{"formula": "YGaO3", "sg": "R32", "case": "R32 order with 71% unlike pairs", "xc": "DFT (PBEsol)", "volume [Å³/atom]": 12.0}